Calculated properties

Task: estimate the LDA result for neutral copper on the platinum site (CuPt) (4-fold site) in Ba₂Pt₃CuGe₄ [P4̄m2] (30-atom cell).
Answer: density of states within about 0.4 eV of the Fermi energy 0.510 states/eV per atom

Task: estimate the HSE06+D3(BJ) result for sulfur incorporated on the selenium sublattice (SSe) (next to 1 Ir and 2 Sn) in IrSnSe₄ [C2/m] (1 in 24).
Answer: density of states within about 0.4 eV of the Fermi energy 0.447 states/eV per atom

Q: What does GAM give for a neutral hydrogen interstitial (Hᵢ) in Ca₆MoO₈ [Fm3̄m] (30-atom cell)?
A: The density of states within about 0.4 eV of the Fermi energy is 0.186 states/eV per atom, the spin polarization near EF is 100 %, the net magnetic moment of the simulation cell (spin only) is 5 Bohr magnetons and the largest single-site spin moment (m_max) is 2.184 Bohr magnetons.

Task: estimate the r2SCAN+D3(BJ) result for Zr substituting for Ti (site 2 of 4) in Ti7C3N4 [R-3m] (14.3% Zr).
Answer: density of states within about 0.4 eV of the Fermi energy 0.310 states/eV per atom

Task: estimate the MS-PBEl result for germanium incorporated on the gallium sublattice (GeGa) in LaGaAl [P6₃/mmc] (1 in 8).
Answer: density of states within about 0.4 eV of the Fermi energy 0.552 states/eV per atom

Task: estimate the PBEsol result for zirconium incorporated on the yttrium sublattice (ZrY) in Y₂RuFe₃ [P6₃/mmc] (25% Zr).
Answer: density of states within about 0.4 eV of the Fermi energy 1.047 states/eV per atom, spin polarization near EF -15.07 %, net magnetic moment of the simulation cell (spin only) 9.484 Bohr magnetons and largest single-site spin moment (m_max) 1.783 Bohr magnetons

Task: estimate the r2SCAN+SOC result for Pd₅Ge [C2/m].
Answer: density of states within about 0.4 eV of the Fermi energy 0.640 states/eV per atom

Q: What does PBEsol give for a neutral lithium monovacancy (VLi) in LiLaGe₂ [Pnma] (32-atom cell)?
A: The density of states within about 0.4 eV of the Fermi energy is 0.288 states/eV per atom.

Q: What does PBEsol give for Ti₂Ta₂Co [I4/mmm] (remark: doubtful: the average over energy may be far from the value at the Fermi level itself, and can even change the other way)?
A: The density of states within about 0.4 eV of the Fermi energy is 1.144 states/eV per atom.

Q: What does r2SCAN+rVV10 give for boron incorporated on the nitrogen sublattice (BN) (next to 6 Ta) in Ta₂NbCN₂ [P3m1] (1 in 8)?
A: The density of states within about 0.4 eV of the Fermi energy is 0.497 states/eV per atom.

Task: estimate the r2SCAN result for platinum incorporated on the rhodium sublattice (PtRh) (next to 10 Co and 2 Rh) in Rh₃Co₇ [Cm] (1 in 9).
Answer: density of states within about 0.4 eV of the Fermi energy 0.816 states/eV per atom, spin polarization near EF -58.02 %, net magnetic moment of the simulation cell (spin only) 45.68 Bohr magnetons and largest single-site spin moment (m_max) 2.053 Bohr magnetons

Q: What does MS2 give for HfTi₃P₂ [I4mm]?
A: The density of states within about 0.4 eV of the Fermi energy is 0.575 states/eV per atom.